Computed values

We ran DFT-r2SCAN on the (001) surface of LaRhGe2 (space group Cmcm) (8.7 Å film) and found that its average nearest-neighbour interatomic distance is 2.653 Å, its slab thickness d between the centres of the outermost atoms is 6.694 Å and its closest atom–atom distance is 2.451 Å.
When the (001) surface of MgO6Si2Sn (space group C2/c) (d_slab = 5.1 Å) is calculated with DFT-HSE06, the average nearest-neighbour interatomic distance is 1.684 Å, the slab thickness d between the centres of the outermost atoms is 4.263 Å and the closest atom–atom distance is 1.574 Å.
When a (001) slab of SiTaZr (ca. 7 Å thick, in the ordered crystal's own setting, outermost Zr sites occupied by Hf) is calculated with DFT-PBEsol, the average nearest-neighbour interatomic distance is 2.713 Å, the height difference Δz between the highest and lowest atoms is 4.679 Å and the dNN between a substituted site and the rest of the film is 2.721 Å.
When the (110) surface of IrPt8 (space group I4/mmm) (d_slab = 5.9 Å) is calculated with DFT-r2SCAN, the average nearest-neighbour interatomic distance is 2.713 Å, the slab thickness d between the centres of the outermost atoms is 3.794 Å and the closest atom–atom distance is 2.704 Å.